DFT results

SrAuBi2, slab cut parallel to the (100) plane, ≈7-Å-thick layer with the outermost Sr substituted by Ca, indices in the ordered crystal's lattice basis / HSE06 / work function: 3.8 eV